When ordered Cs0.25K0.25Rb0.5BrF (Amm2) is calculated with vdW-DF3-opt1 (remark: doubtful: it includes the strain energy of another functional's geometry), the ΔE_mix vs. I4mm CsRbBr2F2 and I4mm KRbBr2F2 is 7.863 meV per atom.